Zn₀.₈₇₅Cu₀.₁₂₅WO₄ (No. 13), configurationally random alloy
functional: DFT-r2SCAN
mean sizes of spin moments in atomic spheres (Cu): 0.70 μB

Zn₀.₈₆₇Cr₀.₁₃₃Te (No. 216), configurationally random alloy
functional: r²SCAN+rVV10
mean sizes of spin moments in atomic spheres (Cr): 3.63 μB

Ti5Si1.5Ga1.5 (P63/mcm), random alloy
functional: DFT-r2SCAN
mean sizes of spin moments in atomic spheres (Ti): 0.18 μB

Fe₂.₅V₂.₅SiB₂ (No. 140), configurationally random alloy
functional: DFT-r2SCAN
mean sizes of spin moments in atomic spheres (Fe): 2.34 μB
mean sizes of spin moments in atomic spheres (V): 0.11 μB

Co₀.₇₅Zn₀.₂₅TiO₃ (No. 148), configurationally random alloy
functional: r²SCAN+U
mean sizes of spin moments in atomic spheres (Co): 2.59 μB

Ni₁.₅Mg₀.₅V₂O₇ (No. 14), configurationally random alloy
functional: r²SCAN+U
mean sizes of spin moments in atomic spheres (Ni): 1.68 μB

LaTi₀.₅Rh₀.₅O₃ (No. 62), configurationally random alloy
functional: r²SCAN+U
mean sizes of spin moments in atomic spheres (Rh): 0.66 μB

Cd₀.₈₇₅Ti₀.₁₂₅S (No. 186), configurationally random alloy
functional: r²SCAN+rVV10
mean sizes of spin moments in atomic spheres (Ti): 1.37 μB

GdTa₀.₈₇₅Nb₀.₁₂₅O₄ (No. 15), configurationally random alloy
functional: DFT-r2SCAN
mean sizes of spin moments in atomic spheres (Gd): 6.87 μB

Cr₀.₂₅Ru₀.₇₅O₂ (No. 136), configurationally random alloy
functional: r²SCAN+U
mean sizes of spin moments in atomic spheres (Ru): 0.94 μB
mean sizes of spin moments in atomic spheres (Cr): 2.23 μB
mean sizes of spin moments in atomic spheres (O): 0.08 μB

Ni0.75Co0.25O (Fm-3m), random alloy
functional: r²SCAN+U
mean sizes of spin moments in atomic spheres (Co): 2.58 μB
mean sizes of spin moments in atomic spheres (Ni): 1.66 μB

Co₁.₅Ni₀.₅MnSn (No. 225), configurationally random alloy
functional: DFT-r2SCAN
mean sizes of spin moments in atomic spheres (Co): 1.28 μB
mean sizes of spin moments in atomic spheres (Ni): 0.53 μB
mean sizes of spin moments in atomic spheres (Mn): 3.56 μB